At the r2SCAN meta-GGA level, monoclinic Mn2FeAl3 (C2/m, no. 12) (NM calculation) shows a calculated density of 5.65 g/cc, a crystal binding energy relative to isolated atoms of 3.61 eV per atom and a DOS at the Fermi level of 0.609 per eV per atom.
According to r2SCAN meta-GGA, the (10-12) surface of MnFeAl (P63/mmc) has an electron work function of 4.28 eV.
At the r2SCAN meta-GGA level, the (201) surface of Sr(SCN)2 (C2/c) shows a γ_surf of 0.26 J/m².
At the r2SCAN meta-GGA level, TmPtGa5 (P4/mmm) shows a modulus of rigidity of 42 GPa and a Young's modulus E of 110 GPa.
According to DFT-LDA, the hexagonal InHf3N2(10-11) surface (P63/mmc, no. 194) has a γ_surf of 1.97 J/m².
At the r2SCAN meta-GGA level, the orthorhombic SmCu6In6(121) surface (Immm, no. 71) shows a γ_surf of 1.12 J/m².
According to r2SCAN meta-GGA, the (011) surface of NaTbP2S6 (P-1) (remark: 4f levels left out) has an IP of 6.04 eV.
At the r2SCAN+rVV10 level, orthorhombic BaGaF5 (P212121, no. 19) shows a modulus of rigidity of 29 GPa and a Young's modulus E of 74 GPa.